Within MACE-MPA-0 (machine-learned potential), a neutral Al-site vacancy (V_Al) (next to 6 Al and 6 Cu) in Al2Cu (space group Cmcm) (36-atom cell, Al-rich) is found to have an energy of formation of 0.19 eV. The (11-20) surface of Mg3ZnS4 (space group P-6m2) (10.6 Å film) was studied in GGA-PBEsol, where its electron affinity equals 3.52 eV. Within DFT-LDA, MnP-type nickel monosilicide (001) (space group Pnma) (11.3 Å film) is found to have a γ_surf of 2.46 J m⁻². Within r2SCAN+D3(BJ)-ATM, a neutral O-site vacancy (V_O) (3-fold site) in monoclinic zirconia (space group P2_1/c) (24-atom cell, O-rich) is found to have an energy of formation of 6.64 eV.